First-principles data

When rock-salt BaS (Fm-3m) is calculated with G0W0 with spin-orbit coupling, the calculated bandgap is 3.82 eV. Experimentally, it has a band gap of 4.0 eV.